DFT results

crystal & system & theory & remark & thermochemical threshold energy at 0 K [eV] \\
\hline
electron-induced dipolar dissociation of gaseous TiCl(OH)$_{3}$ into Cl⁻ and Ti(OH)$_{3}$⁺ & - & B2GP-PLYP-D3(BJ)//ωB97X-D3(BJ) & not checked against measurements & 8.03 \\
the gas-phase dissociative electron attachment e⁻ + AsCl3 → AsCl2⁻ + Cl & - & B2GP-PLYP-D3(BJ)//ωB97X-D3(BJ) & not checked against measurements; a ground state's spin is unsure & 1.40 \\
gas-phase DI channel e⁻ + HfCl$_{4}$ → 2e⁻ + HfCl$_{3}$⁺ + Cl & - & r2SCAN-D4//ωB97X-D3(BJ) & not checked against measurements & 13.02 \\
gas-phase dissociative electron attachment e⁻ + TiF2(NMe2)2 → TiF2(NMe2)⁻ + NMe2 & - & ωB97M-V//ωB97X-D3(BJ) & not checked against measurements; a ground state's spin is unsure & 2.50 \\
gas-phase dissociative ionization e⁻ + RhCp(CO)(CNMe) → RhCp(CNMe)⁺ + CO + 2 e⁻ & CNMe: methyl isocyanide & ωB97M-V//ωB97X-D3(BJ) & not checked against measurements; far from the other functionals & 8.01 \\
gas-phase EI fragmentation pathway TiF$_{2}$Cl + e⁻ → TiF$_{2}$ + Cl⁺ + 2e⁻ & - & PBE0-D3(BJ)//ωB97X-D3(BJ) & not checked against measurements & 17.73 \\
electron-induced dipolar dissociation of gaseous BCl$_{2}$(OH) into Cl⁻ and BCl(OH)⁺ & - & CCSD(T)//ωB97X-D3(BJ) & not checked against measurements & 8.67 \\
dissociative electron attachment to gas-phase LaI$_{2}$(OH) yielding I⁻ and LaI(OH) & - & CCSD(T)//ωB97X-D3(BJ) & not checked against measurements & 0.95 \\
dissociative electron capture by gaseous CF$_{3}$SF$_{5}$ to form the SF$_{5}$⁻ anion and neutral CF$_{3}$ & parent molecule: trifluoromethylsulfur pentafluoride & ωB97M-V//ωB97X-D3(BJ) & not checked against measurements & -1.30 \\
gas-phase dissociative ionization e⁻ + BCl2(dmp) → BCl2⁺ + dmp + 2 e⁻ & dmp: 3-dimethylaminopropyl & B2GP-PLYP-D3(BJ)//ωB97X-D3(BJ) & not checked against measurements & 12.65 \\
gas-phase DI channel e⁻ + B(GeH$_{3}$)Cl$_{2}$ → 2e⁻ + B(GeH$_{3}$)Cl⁺ + Cl & - & B2GP-PLYP-D3(BJ)//ωB97X-D3(BJ) & not checked against measurements & 11.81 \\
gas-phase dissociative ionization e⁻ + SnMe2(NMe2) → SnMe2 + NMe2⁺ + 2 e⁻ & - & B2GP-PLYP-D3(BJ)//ωB97X-D3(BJ) & not checked against measurements; a ground state's spin is unsure; the ion is taken intact, though it has a lower isomer & 10.39 \\